DFT results

Ti2Co3Al2 (11-20) in #160, t_film = 4.1 Å by DFT (PBEsol) → WF 3.99 eV